Simulation summary

Ge2NI (space group Pmn21) | LDA | effective mass of electrons 0.33 m₀
WC-type NbN | PBEsol | mean density of states in a window of roughly ±0.2 eV centred on EF 0.120 states/eV per atom
BaSrTiSnO6 (space group Pmm2), neutral Ti interstitial, 30-atom cell | LDA | largest displacement magnitude among host-lattice atoms 0.860 angstrom
CdZnSe2 (space group P3m1), (11-20) facet, 8.2 Å slab | PBE (remark: doubtful: it includes the strain energy of another functional's geometry) | γ_surf 0.27 J m-2
Li2AlBS4 (space group I-4) | HSE03 | calculated electronic band gap 3.89 eV
LaLuB12 (space group Fm-3m) | r2SCAN | cell volume per atom 9.9 Å³ per atom
Ru, (0001) slab, thickness ≈ 9 Å | PBE | lattice parameter a 2.721 angstrom | average nearest-neighbour interatomic distance 2.604 angstrom | thickness between the outermost atoms 6.310 angstrom
InGa2Al2As5 (space group Cm), (010) facet, 6.2 Å slab | HSE06@PBE | CBM depth below vacuum 4.52 eV
rhombohedral CsGeBr3 (space group R3m), (11-20) surface, 16.0 Å film | PBE0@PBE | calculated lowest direct bandgap 3.456 eV
RuVO4 (space group Cmmm), (100) facet, 6.5 Å slab | optB88-vdW | mean density of states in a window of roughly ±0.2 eV centred on EF 0.460 states/eV per atom
CdGeBr6 (space group R3), freestanding sheet, 2 ML | LDA | CBM depth below vacuum 5.51 eV
HfSnGe2Si2N8 (space group P1) | r2SCAN (remark: doubtful: it includes the strain energy of another functional's geometry) | energy of mixing ΔE_mix (reference states: SnGeSiN4 and HfGeSiN4, both in space group Cc) 19.71 meV/atom
ilmenite-type MgSnO3 (space group R-3), (0001) facet, 9.4 Å slab | HSE06@PBE | calculated lowest direct bandgap 4.810 eV
WMo3Se8 (space group P-6m2), Sn substituting for Mo (site 1 of 2), 1 in 9 | r2SCAN+D3(BJ) | lattice parameter a 3.343 angstrom | unit-cell edge length c 25.97 angstrom | avg. dopant–NN distance (6 neighbors) 2.700 angstrom | ΔV/V (per-atom volumes) 2.248 %
HfZrCN (space group P3m1) | PBE | cell volume per atom 12.4 Å³ per atom
nitratine (NaNO3) (space group R-3c), neutral N interstitial, 30-atom cell | r2SCAN+D3(BJ)-ATM | calculated max. energy gap near EF 1.384 eV | calculated HOMO-LUMO gap 1.335 eV
gamma-MoC (space group P-6m2), (11-20) surface, 8.7 Å film | LDA | mean density of states in a window of roughly ±0.2 eV centred on EF 0.477 states/eV per atom
MgZn2O3 (space group P3m1) | PBEsol | lattice parameter a 3.252 angstrom | unit-cell edge length c 15.47 angstrom
rock-salt TiN (space group Fm-3m), (001) surface, 6.3 Å film | r2SCAN | work function Φ 2.73 eV [experiment: TiN (Fm-3m): work function 3.74 eV (approximate value)]
ZnCd3Te4 (space group Pm-3m) | PET-OMAD-S (machine-learned potential) | bulk modulus K 60 GPa
W3CrMo2N6 (space group R3) | PBEsol | ρ 12.70 g/cm³ | average nearest-neighbour interatomic distance 2.112 angstrom | lattice parameter a 4.868 angstrom | unit-cell edge length c 16.80 angstrom | average distance between Mo and its 6 nearest neighbours 2.165 angstrom | average distance between Cr and its 6 nearest neighbours 2.095 angstrom
LuIn2GaO6 (space group R3), neutral Ga vacancy (VGa), 40-atom simulation cell, with respect to the elemental phases | RPBE (remark: doubtful: it includes the strain energy of another functional's geometry) | energy of formation 9.19 eV
ZnO, (10-10) facet, 8.5 Å slab | GLLB-SC | calculated electronic band gap 2.64 eV [experiment: bulk ZnO (P63mc): band gap 3.37 eV (300 K)]
TaSnS4 (space group P2/m), sheet, 1 layer | PBE+D3(BJ) | cleavage energy 0.41 J m-2